Simulation summary

formula & symmetry & functional & remark & mixing enthalpy with respect to Pm$\bar{3}$m NaTaO$_3$ and Pm$\bar{3}$m NaTaS$_3$ [meV per atom] \\
\hline
Na$_2$Ta$_2$S$_5$O & I4/mmm, #139 & r²SCAN & doubtful: it includes the strain energy of another functional's geometry & 30.13 \\